{"formula": "As5 La3 V1", "sg": "P6₃/mcm", "xc": "r²SCAN", "max. atomic moment [μ_B]": 1.62, "saturation magnetization [T]": 0.08, "absolute spin polarisation at the Fermi level [%]": 51, "energy gain of the FM state over the most stable alternative spin configuration [meV per magnetic atom]": 10}
{"formula": "NaMoF4", "sg": "C2/c", "xc": "HSE", "net magnetization [μ_B/atom]": 0.00}
{"formula": "Ga3 Li2 Ni1", "sg": "P3̄m1", "xc": "r²SCAN", "ΔH_f [eV/atom]": -0.29}
{"formula": "ScMnSi", "sg": "P-62m", "xc": "r²SCAN", "rigidity modulus [GPa]": 75, "elastic modulus (E) [GPa]": 179}
{"formula": "Al2 Cr3 Fe3 O12", "sg": "R3", "xc": "r²SCAN", "volumetric mass density [g/cm^3]": 4.97, "energy above the convex hull of competing phases [meV atom⁻¹]": 33, "atomisation energy per atom [eV/atom]": 5.63}
{"formula": "NaLi2F3", "sg": "Cmc21", "xc": "DD-r²SCANH", "calculated E_gap [eV]": 13.34}
{"formula": "Dy2 S3 Sc1", "sg": "I4/mmm", "case": "temperature: 1200", "xc": "PET-OMat, by classical dynamics at 300 K", "coefficient of linear thermal expansion (CLTE) at 300 K from MD simulations using a universal machine-learning potential [ppm/°C]": 14.5}
{"formula": "Co1 F6 Mn1", "sg": "P1̄", "case": "element: Co", "xc": "r²SCAN+U+V", "average Hubbard interaction ⟨U⟩ by the linear-response (LR) method at the r2SCAN level [eV]": 5.28, "mean linear-response V (metal–ligand, r2SCAN) [eV]": 0.96}
{"formula": "SrSiOS2", "sg": "P212121", "xc": "r²SCAN", "ΔH_f [eV/atom]": -2.13}
{"formula": "Sc1 Si1 Ti1", "sg": "P4/nmm", "xc": "r²SCAN", "ΔH_f [eV/atom]": -0.74}
{"formula": "Co1 Li1 O7 P2", "sg": "C2", "case": "element: Li", "xc": "the removal of an element (r²SCAN+U, with a rival that only a learned potential relaxed), in part estimated by learned potentials", "decomposition energy after full lithium extraction (negative if stable) [meV atom⁻¹]": 141, "energy above hull after full Li removal [meV atom⁻¹]": 141}
{"formula": "BaGdThAs3", "sg": "P3m1", "xc": "r²SCAN+rVV10", "B_0 [GPa]": 67}
{"formula": "F3 O1 Os1", "sg": "P4₂/mnm", "xc": "r²SCAN+rVV10", "volumetric mass density [g/cm^3]": 6.99, "atomisation energy per atom [eV/atom]": 4.53}
{"formula": "B1 Lu1 Ni4", "sg": "P6/mmm", "xc": "r²SCAN", "cell volume per atom [A^3/atom]": 11.8}
{"formula": "Ar2 F6 In1 Lu1", "sg": "Fm3̄m", "xc": "r²SCAN", "cell volume per atom [A^3/atom]": 15.5}
{"formula": "H1 Li1", "sg": "P4₂/mnm", "xc": "GGA-PBE", "rigidity modulus [GPa]": 12.2, "elastic modulus (E) [GPa]": 32, "lab value": "H1 Li1 (Fm-3m): shear modulus = 36.5 GPa (polycrystal, 298 K, 7Li isotope, Voigt average of single-crystal constants, ultrasound), Young's modulus = 76 GPa (polycrystal, 298 K, 7Li isotope, ultrasound)"}